Computed values

We ran MS2 on trigonal K1 Na1 O3 Te1 [P3] (remark: doubtful: it includes the strain energy of another functional's geometry) and found that its energy of mixing ΔE_mix (reference states: K₂TeO₃ and Na₂TeO₃, both in space group P3̄) is 24.16 meV/atom.